Relaxed structures from a DFT study of the aqueous cleavage of the Si-Si bond of SiH3-SiH3 (a cluster model of silicon) by NH2O⁻; 3 further explicit waters

They can include metastable forms and fragments. Learned potentials proposed many of the starting structures.

An intermediate (14 H, 1 N, 4 O and 2 Si atoms, charge -1, singlet), relaxed in B3LYP-D4 in a continuum of water:
21
pbc="F F F"
Si 0.65 1.023 1.668
Si -0.913 -0.406 2.7
O 0.272 0.303 -0.103
N -0.974 0.641 -0.695
O -0.711 -0.021 -3.353
O 0.553 -2.354 -0.382
O 1.923 0.553 -2.247
H 2.026 0.508 1.371
H 1.053 1.612 3.059
H 0.142 2.338 1.148
H -1.809 -1.189 1.797
H -0.192 -1.408 3.542
H -1.808 0.341 3.635
H -1.715 0.177 -0.155
H -1.115 1.65 -0.548
H -0.828 -0.98 -3.418
H -0.884 0.195 -2.386
H 1.219 -2.47 -1.075
H 0.466 -1.367 -0.282
H 1.431 0.5 -1.388
H 1.215 0.352 -2.889

An intermediate (14 H, 1 N, 4 O and 2 Si atoms, charge -1, singlet), relaxed in B3LYP-D4 in a continuum of water:
21
pbc="F F F"
Si -0.471 0.391 1.214
Si 3.774 -1.479 0.481
O -1.159 1.908 1.671
N -1.916 2.461 0.581
O -0.712 -1.409 -1.962
O -2.048 1.039 -1.882
O 0.418 -1.699 0.594
H 0.352 0.782 0.052
H -1.676 -0.412 0.924
H 0.243 0.101 2.473
H 4.683 -2.31 -0.429
H 4.593 -1.681 1.76
H 4.377 -0.119 0.117
H -2.856 2.623 0.954
H -2.991 0.914 -2.069
H -1.21 -0.556 -1.923
H -1.385 -2.08 -2.15
H -2.022 1.528 -1.014
H -1.517 3.391 0.414
H 1.422 -1.661 0.532
H 0.1 -1.73 -0.339
